First-principles data

CdBeSe2 (Pna2_1) by r²SCAN → occupation n_4d per Cd atom 10, barycentre of the filled part of the Cd 4d band referenced to the valence band edge Ev -7.90 eV, occupation n_4p per Se atom 4.8, barycentre of the filled part of the Se 4p band referenced to the valence band edge Ev -2.28 eV
Ca2Ir2GaGe3 (Cm) by r²SCAN → occupation n_4s per Ge atom 1.5, barycentre of the filled part of the Ge 4s band referenced to the Fermi energy -8.87 eV, occupation n_4p per Ge atom 3.0, barycentre of the filled part of the Ge 4p band referenced to the Fermi energy -3.45 eV
La3Ni4In4 (Immm) by r²SCAN → occupation n_5d per La atom 2.3, barycentre of the filled part of the La 5d band referenced to the Fermi energy -2.20 eV, occupation n_4f per La atom 0.2, barycentre of the filled part of the La 4f band referenced to the Fermi energy -1.35 eV, occupation n_3d per Ni atom 8.9, barycentre of the filled part of the Ni 3d band referenced to the Fermi energy -1.60 eV
SrMnCuAs2 (I-4m2) by r²SCAN → occupation n_3d per Mn atom 5.5, barycentre of the filled part of the Mn 3d band referenced to the Fermi energy -3.31 eV, occupation n_3d per Cu atom 9.7, barycentre of the filled part of the Cu 3d band referenced to the Fermi energy -3.08 eV, occupation n_4s per As atom 1.8, barycentre of the filled part of the As 4s band referenced to the Fermi energy -11.24 eV
CsRbSiO3 (C2/m) by r²SCAN → occupation n_5p per Cs atom 5.9, barycentre of the filled part of the Cs 5p band referenced to the valence band edge Ev -7.00 eV, occupation n_4p per Rb atom 6.0, barycentre of the filled part of the Rb 4p band referenced to the valence band edge Ev -9.43 eV, occupation n_3p per Si atom 1.0, barycentre of the filled part of the Si 3p band referenced to the valence band edge Ev -3.51 eV
SrCo2AsP (I4mm) by r²SCAN → occupation n_3d per Co atom 8.0, barycentre of the filled part of the Co 3d band referenced to the Fermi energy -2.12 eV, occupation n_4s per As atom 1.7, barycentre of the filled part of the As 4s band referenced to the Fermi energy -11.86 eV, occupation n_4p per As atom 4.0, barycentre of the filled part of the As 4p band referenced to the Fermi energy -4.04 eV
Ti3Ni2Ir2 (C2/m) by r²SCAN → occupation n_3d per Ti atom 2.9, barycentre of the filled part of the Ti 3d band referenced to the Fermi energy -2.67 eV, occupation n_3d per Ni atom 8.8, barycentre of the filled part of the Ni 3d band referenced to the Fermi energy -2.14 eV, occupation n_5d per Ir atom 8.0, barycentre of the filled part of the Ir 5d band referenced to the Fermi energy -3.72 eV
C5H5Cl2CuNO (P2_1/c) by r2SCAN+rVV10 → occupation n_2p per C atom 2.9, barycentre of the filled part of the C 2p band referenced to the valence band edge Ev -5.27 eV, occupation n_2p per O atom 4.6, barycentre of the filled part of the O 2p band referenced to the valence band edge Ev -4.24 eV, occupation n_3p per Cl atom 5.6, barycentre of the filled part of the Cl 3p band referenced to the valence band edge Ev -1.71 eV
PdInBi (Cmcm) by r2SCAN+rVV10 → occupation n_6s per Bi atom 1.8, barycentre of the filled part of the Bi 6s band referenced to the Fermi energy -10.68 eV, occupation n_6p per Bi atom 3.1, barycentre of the filled part of the Bi 6p band referenced to the Fermi energy -2.72 eV
LaCu3 (Pnma) by r²SCAN → occupation n_5d per La atom 2.5, barycentre of the filled part of the La 5d band referenced to the Fermi energy -2.54 eV, occupation n_4f per La atom 0.2, barycentre of the filled part of the La 4f band referenced to the Fermi energy -2.07 eV, occupation n_3d per Cu atom 9.7, barycentre of the filled part of the Cu 3d band referenced to the Fermi energy -3.19 eV
Ba4BiTe2Br (I4/mmm) by r2SCAN+rVV10 → occupation n_5s per Te atom 1.9, barycentre of the filled part of the Te 5s band referenced to the valence band edge Ev -10.52 eV, occupation n_5p per Te atom 5.4, barycentre of the filled part of the Te 5p band referenced to the valence band edge Ev -2.24 eV, occupation n_4p per Br atom 5.8, barycentre of the filled part of the Br 4p band referenced to the valence band edge Ev -4.76 eV
Cs4H2ClF (Imma) by r2SCAN+rVV10 → occupation n_5p per Cs atom 6.0, barycentre of the filled part of the Cs 5p band referenced to the valence band edge Ev -8.10 eV, occupation n_1s per H atom 1.6, barycentre of the filled part of the H 1s band referenced to the valence band edge Ev -0.24 eV, occupation n_3p per Cl atom 5.8, barycentre of the filled part of the Cl 3p band referenced to the valence band edge Ev -2.75 eV
SrGaUO5 (C2/c) by r2SCAN+U → occupation n_5f per U atom 2.5, barycentre of the filled part of the U 5f band referenced to the valence band edge Ev -1.57 eV, occupation n_2p per O atom 4.8, barycentre of the filled part of the O 2p band referenced to the valence band edge Ev -2.92 eV
Fr3AuCl2 (Immm) by r2SCAN+rVV10 → occupation n_5d per Au atom 10, barycentre of the filled part of the Au 5d band referenced to the valence band edge Ev -1.49 eV, occupation n_3p per Cl atom 5.8, barycentre of the filled part of the Cl 3p band referenced to the valence band edge Ev -1.98 eV
2H-BaMnO3 (P6_3/mmc) by r2SCAN+U → occupation n_5p per Ba atom 5.9, barycentre of the filled part of the Ba 5p band referenced to the valence band edge Ev -10.60 eV, occupation n_3d per Mn atom 4.8, barycentre of the filled part of the Mn 3d band referenced to the valence band edge Ev -3.50 eV, occupation n_2p per O atom 5.1, barycentre of the filled part of the O 2p band referenced to the valence band edge Ev -2.10 eV
La4CTe (C2/c) by r²SCAN → occupation n_5d per La atom 2.2, occupation n_4f per La atom 0.2, barycentre of the filled part of the La 4f band referenced to the Fermi energy -1.55 eV, occupation n_2p per C atom 3.0, barycentre of the filled part of the C 2p band referenced to the Fermi energy -2.03 eV, occupation n_5s per Te atom 1.6
Hf2MoCr3 (R-3m) by r²SCAN → occupation n_5d per Hf atom 3.0, barycentre of the filled part of the Hf 5d band referenced to the Fermi energy -1.76 eV, occupation n_4d per Mo atom 5.4, barycentre of the filled part of the Mo 4d band referenced to the Fermi energy -2.27 eV, occupation n_3d per Cr atom 5.1, barycentre of the filled part of the Cr 3d band referenced to the Fermi energy -1.76 eV
ordered Cs1.5Na0.5MoS4 (P-3m1) by r2SCAN+rVV10 → occupation n_5p per Cs atom 6.0, barycentre of the filled part of the Cs 5p band referenced to the valence band edge Ev -7.17 eV, occupation n_4d per Mo atom 4.9, occupation n_3p per S atom 4.6, barycentre of the filled part of the S 3p band referenced to the valence band edge Ev -1.66 eV
Hg2BrF (Cm) by r2SCAN+rVV10 → occupation n_5d per Hg atom 9.9, barycentre of the filled part of the Hg 5d band referenced to the valence band edge Ev -5.45 eV, occupation n_4p per Br atom 5.6, barycentre of the filled part of the Br 4p band referenced to the valence band edge Ev -2.16 eV, occupation n_2p per F atom 5.7, barycentre of the filled part of the F 2p band referenced to the valence band edge Ev -3.05 eV
Cs2ZrBi2 (Ibam) by r2SCAN+rVV10 → occupation n_5p per Cs atom 6.0, barycentre of the filled part of the Cs 5p band referenced to the valence band edge Ev -9.69 eV, occupation n_4d per Zr atom 2.8, barycentre of the filled part of the Zr 4d band referenced to the valence band edge Ev -1.67 eV, occupation n_6s per Bi atom 1.8, barycentre of the filled part of the Bi 6s band referenced to the valence band edge Ev -10.26 eV
Cs2MnBr2Cl4 (I4/mmm) by r2SCAN+U+rVV10 → occupation n_3p per Cl atom 5.5, barycentre of the filled part of the Cl 3p band referenced to the valence band edge Ev -1.87 eV
Y2PdSn (P2_1/m) by r²SCAN → occupation n_4d per Y atom 1.9, barycentre of the filled part of the Y 4d band referenced to the Fermi energy -2.08 eV, occupation n_4d per Pd atom 9.3, barycentre of the filled part of the Pd 4d band referenced to the Fermi energy -3.36 eV, occupation n_5s per Sn atom 1.4, barycentre of the filled part of the Sn 5s band referenced to the Fermi energy -7.61 eV
Ba3TeSe2 (Immm) by r2SCAN+rVV10 → occupation n_4p per Se atom 5.5, barycentre of the filled part of the Se 4p band referenced to the valence band edge Ev -1.06 eV
Ca2NpS4 (Pbam) by r²SCAN → occupation n_6d per Np atom 2.3, occupation n_5f per Np atom 3.9, barycentre of the filled part of the Np 5f band referenced to the valence band edge Ev -0.97 eV, occupation n_3p per S atom 4.9, barycentre of the filled part of the S 3p band referenced to the valence band edge Ev -2.35 eV
BaYCuO3 (Cmcm) by r²SCAN → occupation n_2p per O atom 5.1, barycentre of the filled part of the O 2p band referenced to the valence band edge Ev -2.68 eV
Tl2Gd3Cu5S8 (Cm) by r²SCAN → occupation n_6s per Tl atom 1.9, barycentre of the filled part of the Tl 6s band referenced to the valence band edge Ev -4.96 eV, occupation n_6p per Tl atom 0.9, occupation n_5d per Gd atom 2.0, occupation n_4f per Gd atom 7.1, barycentre of the filled part of the Gd 4f band referenced to the valence band edge Ev -4.95 eV
YRuIrSi2 (I-4m2) by r²SCAN → occupation n_4d per Y atom 2.0, barycentre of the filled part of the Y 4d band referenced to the Fermi energy -2.94 eV, occupation n_4d per Ru atom 7.6, barycentre of the filled part of the Ru 4d band referenced to the Fermi energy -2.69 eV, occupation n_5d per Ir atom 8.1, barycentre of the filled part of the Ir 5d band referenced to the Fermi energy -3.59 eV
LaMg5Pt2 (Immm) by r²SCAN → occupation n_5d per La atom 2.4, barycentre of the filled part of the La 5d band referenced to the Fermi energy -2.17 eV, occupation n_4f per La atom 0.2, barycentre of the filled part of the La 4f band referenced to the Fermi energy -1.83 eV, occupation n_5d per Pt atom 9.4, barycentre of the filled part of the Pt 5d band referenced to the Fermi energy -3.48 eV
Ce3Nd5N8 (R-3m) by r²SCAN → occupation n_2p per N atom 4.0, barycentre of the filled part of the N 2p band referenced to the Fermi energy -2.66 eV
Cs4Cr2S5 (P-1) by r2SCAN+rVV10 → occupation n_5p per Cs atom 6.0, barycentre of the filled part of the Cs 5p band referenced to the valence band edge Ev -8.99 eV, occupation n_3d per Cr atom 4.8, barycentre of the filled part of the Cr 3d band referenced to the valence band edge Ev -2.42 eV, occupation n_3p per S atom 5.0, barycentre of the filled part of the S 3p band referenced to the valence band edge Ev -2.78 eV
Dy2FeGa8 (P4/mmm) by r²SCAN → occupation n_5d per Dy atom 2.6, barycentre of the filled part of the Dy 5d band referenced to the Fermi energy -2.88 eV, occupation n_3d per Fe atom 6.9, barycentre of the filled part of the Fe 3d band referenced to the Fermi energy -2.32 eV, occupation n_4s per Ga atom 1.1, barycentre of the filled part of the Ga 4s band referenced to the Fermi energy -6.39 eV
PdCuIn4 (I422) by r²SCAN → occupation n_5p per In atom 1.9, barycentre of the filled part of the In 5p band referenced to the Fermi energy -3.68 eV